DFT results

monoclinic HfO<sub>2</sub>(-111) hydroxylated to 2.3 bridged and 2.3 terminal OH groups/nm², surface O atom (bonded to 2 H and Hf; donating an H bond to O; 0.1 Å above the adsorbate-free surface's top heavy atom) beside intact adsorbed ZrCl4, adsorbate coverage of 0.76 per nm²
functional: r2SCAN+rVV10
remark: at best metastable, as a reacted form is lower; a bond of the surface opens
O-H bond length (min): 0.96 Å
length of the longest oxygen–hydrogen bond: 0.99 Å
bond distance R(O–Hf): 2.26 Å
d(H···O) of the donated H-bond: 1.74 Å